DFT results

crystal  space group  case  measured  method  result
A15 Ti₃Ir  Pm-3n  -  a = 5.009 Å (A15)  r2SCAN meta-GGA  lattice constant a 4.995 Å
Ca2Nb2O7  Fd-3m  Na substituting for Ca, 1 in 8  -  r2SCAN meta-GGA  lattice constant a 10.44 Å; change in volume per atom 0.047 %